Computed values

one Cd atom on free-standing monolayer 1H-WS2 with a vacancy of one W and three of its S neighbours (cut from the upper face)
functional: r2SCAN+rVV10
remark: not checked against measurements; leaving the opening costs more
energy barrier for penetration through the sheet from above, measured from the landing site: 0.49 eV
penetration barrier from below, relative to the landing site: 0.53 eV

theta-Al₂O₃ (space group C2/m), N atom occupying an O lattice site neighboring a vacant O site (N(O)–Va(O)), charge 0, spin 1/2, on the O site with 3 Al at a mean 1.83 Å and the O site with 4 Al at a mean 1.93 Å, about Cs symmetry, nucleus: O with 3 Al at 1.76 to 1.89 Å, 3.43 Å from the atom with the most spin, mean of 2 alike
functional: HSE06
remark: this charge is never the stable one
p-orbital spin population in the atom's PAW sphere: 0.009 electrons

initially clean GaAs(110) after adsorption of 17.7 F atoms per nm², reaction 1/2 F2(g) → F(surface), 1.35 nm² supercell
functional: HSE06//r2SCAN+rVV10
remark: r2SCAN+rVV10 missed its lab check on metals; a rebuilt layer, which a real surface needn't reach
average reaction energy from zero to this coverage: -3.26 eV
mean reaction energy between 13.3 nm⁻² and this coverage: -3.02 eV

CF₄ on GaN(0001) with 75% of top Ga sites capped by NH₂ and 25% by NH₃, molecular adsorption, coverage 0.95 nm⁻²
functional: r2SCAN+rVV10
remark: the slab has an unscreened polarization field
substrate deformation energy E_def,sub: 0.00 eV
adsorbate strain energy (distortion/interaction analysis): 0.00 eV
interaction energy between the deformed adsorbate and the deformed surface: -0.22 eV
nonlocal dispersion contribution to the adsorption energy: -0.14 eV
adsorption-induced change in zero-point energy: 0.01 eV
highest harmonic vibrational frequency of the adsorbate: 1232 cm^-1

rupture of the Si–N linkage of SiH(OH)₂-NHSiH₃, a molecular model of silicon nitride, by HF together with H₃PO₄ in aqueous medium, with 3 extra water molecules treated explicitly, 1 mol L⁻¹ preassembled etchant, via an associative pathway
functional: PBE0-D3(BJ)/SMD//B3LYP-D4
remark: this method missed its lab check; the change with temperature is unreliable; ωB97M-V's Si-N barriers are far below those from measured etch rates
base-10 logarithm of the per-bond Eyring rate in s⁻¹ at 80 °C and a pre-associated etchant concentration of 1 mol L⁻¹: 5.4
base-10 logarithm of the per-bond Eyring rate in s⁻¹ at 160 °C and a pre-associated etchant concentration of 1 mol L⁻¹: 4.8

bare (100) surface of MgO, band of the C-H stretch of CH3 bonded to N (the highest in wavenumber of 3 such; 2 modes per cell) at the reacting site after the step SiMe3(NMe2) → SiMe3* + NMe2*, 1.4 nm² surface cell
functional: rev-vdW-DF2
remark: the product may have lower forms
mean bond distance of the stretching bonds: 1.104 Å

clean m-ZrO₂(001), etch step CF3I(g) → CF3 (on 1 O and 1 Zr) + I (on 2 Zr), with the surface's O-Zr formed (CF3I breaking its C-I bond), 1.07 nm² supercell
functional: r2SCAN+rVV10
remark: the surface is metastable, as it has a lower form
ZPE correction to Ea (from the adsorbed state): -0.03 eV
ZPE correction to the transition-state energy (vs. separated reactants): -0.01 eV
zero-point vibrational energy correction to the adsorption energy before reaction: 0.02 eV
ZPE(product) − ZPE(separated reactants): 0.05 eV

amorphous In-Zn oxide (In:Zn = 1:3), O atom (bonded to 1 In and 3 Zn; 3.40 Å from the defect) at interstitial H (charge -1; as H on metal; nearest metals In at 1.8 Å, Zn at 2.5 Å, Zn at 2.6 Å, Zn at 2.7 Å and Zn at 3.2 Å)
functional: r2SCAN
remark: not checked against measurements; a learned potential made the glass; usually not the lowest form at this charge; without the cell's charged background, about 0.2 eV higher per unit of positive charge; with the core hole its sign may differ
O 1s BE shift (initial state only) vs. mean O BE of the defect-free film: -0.32 eV
ΔEB(O 1s, initial state) with respect to the same site in the defect-free cell: 0.07 eV

monolayer of WSe2, one impact of a neutral 25 eV Ar atom, incident along the normal, aimed at a point 0.1 Å from the highest W atom, on a line that passes 1.84 Å from Se at the top and 1.87 Å from Se at the top, slab at 0 K, depths below the host's highest atom, negative above it
functional: r2SCAN molecular dynamics
remark: one trajectory, not a mean
nearest-neighbor distance dNN of the projectile at 1.2 fs: 3.88 Å
nearest-neighbor distance dNN of the projectile at 7.1 fs: 3.33 Å
nearest-neighbor distance dNN of the projectile at 13.1 fs: 2.81 Å
nearest-neighbor distance dNN of the projectile at 19.2 fs: 2.37 Å
nearest-neighbor distance dNN of the projectile at 26.4 fs: 2.08 Å
nearest-neighbor distance dNN of the projectile at 42.9 fs: 1.91 Å

amorphous ternary oxide containing indium and gallium in a mole ratio of 1 to 5, O atom (bonded to 2 In and 1 Ga at 1.82 to 2.20 Å), defect-free, melt-quenched sample 7
functional: HSE06 on r2SCAN geometries
remark: such values missed their lab check; a learned potential made the glass
electric quadrupole coupling constant C_Q of the O-17 nucleus: -3.44 MHz

reaction Me-amd* → CH3CNCH3* + CH3N* on Al/Cu-terminated η2-CuAl(001) (axes b < c < a), Me-amd: N,N'-dimethylacetamidinate
functional: optB88-vdW//rev-vdW-DF2
remark: the same calculation in rev-vdW-DF2 missed its lab check; a much lower path may exist
reaction barrier measured from the adsorbed reactant: 1.21 eV

the gas-phase ion-pair formation e⁻ + Cr(C6H6)(CO)3 → Cr(C6H6)(CO)2⁻ + CO⁺ + e⁻
functional: PBE0-D3(BJ)//ωB97X-D3(BJ)
remark: not checked against measurements; the double hybrid and the other functionals disagree
reaction threshold energy from thermochemistry at 0 K: 15.00 eV

V_O defect in amorphous In-Sc oxide, In/Sc = 5/1, mean over sites, Fermi level at the conduction band minimum, against ½O₂
functional: HSE06
remark: a learned potential made the glass; not checked against measurements
E^f (q = +2): 2.69 eV

a Ge dangling bond (backed by three Ge) near the interface of GeO2 on Ge(110), 0.8 Å into the Ge from interface 2, total charge 0, reaction: Ge• + H2 → Ge-H + H
functional: HISS
remark: one path at one site in one model; the released atom ends up bonded, not free; not checked against measurements
ΔEIS vs. DB⁰ + H₂(g): 0.30 eV
energy at the top of the minimum-energy path relative to the unreacted neutral dangling bond and isolated H₂: 1.58 eV
final-state energy relative to the isolated neutral dangling bond and gas-phase H₂: 0.66 eV

hydrolysis of the In–P bond in the InP cluster model In(OH)₂(H₂O)-PH₂ by H2O in aqueous solution, microsolvated by 3 additional waters, hydrolysis in pure water
functional: B3LYP-D4/C-PCM
remark: this method missed its lab check; the metal has fewer neighbors than in many solids, so may react far more easily than its film; the metal may hold too few waters; ωB97M-V's barriers on metals are below measured ones
free energy rise between the two structures that determine the ωB97M-V barrier (25 °C): 80.3 kJ/mol

Si–Si bond oxidation by H₂O₂ in the presence of NH₃ in water (SiH₂(OH)-SiH₃ cluster model of Si), 3 extra explicit H2O, preassociated etchant at 1 mol/L, multistep oxidation
functional: ωB97M-V/SMD//B3LYP-D4
remark: this method missed its lab check
gas-phase electronic term ΔE‡_gas of the Gibbs energy of activation at 25 °C: 16.0 kJ/mol
contribution of implicit solvation to the free energy of activation at 25 °C: -32.5 kJ/mol
ΔZPE term of the free-energy barrier ΔG‡ at 25 °C: 11.8 kJ/mol
ΔH‡_thermal (25 °C, excl. ZPE): -2.4 kJ/mol
entropic contribution (−TΔS‡) to the Gibbs free energy of activation at 25 °C: 58.2 kJ/mol